Formula	Case	Method	Remark	Result
Ru(0001) clean surface	reaction SiCl4 → SiCl3* + Cl* (dissociative adsorption), A = 1.01 nm² per surface cell	RPBE//r2SCAN+rVV10	not checked against measurements; other bonds change too	reaction energy (from the separated reactants to the product) -1.22 eV
clean Mo(110) surface	reaction [C5H7O2]* + Mo(PhEt)2 → [C5H7O2]Mo(PhEt)* + PhEt (Mo(PhEt)2 = bis(ethylbenzene)molybdenum) at a full inhibitor layer of acetylacetone (enol) (bound by Hacac → C5H7O2* + ½ H2; 3.3 per nm²), less one molecule per cell,, A = 1.54 nm² per cell	r2SCAN+rVV10	not checked against measurements; a spectator ligand has slipped on or left its metal	reaction energy (from the separated reactants to the adsorbed products) -0.39 eV
the reaction Ta(N(CH3)2)5(NH2)* → Ta(N(CH3)2)5(NH)* + H* on N-terminated ε-TaN(10-11)	-	rev-vdW-DF2	this method puts whole depositions too far uphill	reaction energy (each species adsorbed separately) -1.30 eV
elementary step *HF → *F + *H on the Si-terminated (10-12) surface of NbSi2	-	rev-vdW-DF2	not checked against measurements	reaction energy (each species adsorbed separately) -1.50 eV
surface decomposition of CH3CC* to CH2CC* + H* on the Al termination of RuAl(100)	-	RPBE//rev-vdW-DF2	not checked against measurements	reaction energy (each species adsorbed separately) 0.36 eV
reaction Rh(EtCp)(CO)2* + H* → Rh(CO)2* + EtCpH* on Rh(111)	EtCpH: 1-ethylcyclopentadiene	r2SCAN+rVV10//rev-vdW-DF2	this method puts whole depositions too far uphill; the slab's lower magnetic state isn't used	reaction energy (each species adsorbed separately) -0.25 eV
amorphous SiO2 with 4.1 OH per nm², carrying the product of O-H* + Ru(C6H6)(chd) → O-Ru(C6H6)(chd·H)*	reaction Ru(C6H6)(chd·H)* + H2 → RuH(C6H6)(chd·H)* + H* (with that H on an atom that held the fragment, and then RuC12H16 leaves to the gas), A = 1.45 nm² per cell	rev-vdW-DF2//r2SCAN+rVV10	not checked against measurements; one patch of a glass that a learned potential made; the precursor's own reaction is doubtful; the reference surface relaxed to a lower form; the slab has a lower form	reaction energy (from the separated reactants to the adsorbed products) -0.05 eV; reaction energy (from the separated reactants to the separated products) 1.09 eV; desorption energy of the gaseous product 1.15 eV
the reaction N2O* → NO* + N* on Ni(111)	-	r2SCAN+rVV10//rev-vdW-DF2	not checked against measurements	reaction energy (each species adsorbed separately) -1.28 eV
amorphous Al2O3 with 7.2 OH per nm²	reaction MoF6 → MoF5* + F* at a full inhibitor layer of ethanol (bound by EtOH + OH* → C2H5O* + H2O; 5.4 per nm²), less one molecule per cell,, 1.11 nm² cell	HSE06-D3(BJ)//r2SCAN+rVV10	not checked against measurements; one patch of a glass that a learned potential made; other bonds change too; the slab has a lower form	reaction energy (from the separated reactants to the adsorbed products) -0.91 eV
α-AlF3(01-12) carrying one AlF3 adspecies	ligand transfer F* + BCl3 → Cl* + BFCl2, which hands Cl to the added Al atom (originally bonded to 5 F; already with 2 Cl in place of as many F), surface area of 1.92 nm² per cell	ωB97M-V//r2SCAN+rVV10	not checked against measurements; a state may be metastable	reaction energy (from the separated reactants to the separated products, in the surface's lowest form found) -0.22 eV
otherwise H-covered Si(110)	reaction Cl* + H* → HCl(g) (recombinative desorption) at two bonded surface atoms (Si-Cl and Si-H), 1.25 nm² cell	HSE06-D3(BJ)//r2SCAN+rVV10 with a ωB97M-V cluster correction	not checked against measurements	reaction energy (to the separated products) 3.14 eV; reaction energy (to the adsorbed products, before desorption) 2.81 eV; desorption energy of the gaseous product 0.33 eV
SiIN(CH3)2(ads) → N(CH3)2(ads) + SiI(ads) on TiSi(210) (Si termination, cell axes b < c < a)	-	rev-vdW-DF2	not checked against measurements	reaction energy (each species adsorbed separately) 0.57 eV